First-principles data

Q: What does PBE+D4 give for willemite-II Si3N4 (remark: doubtful: it includes the strain energy of another functional's geometry)?
A: The relative energy E_rel (reference: P31c structure) is 65.35 meV per atom.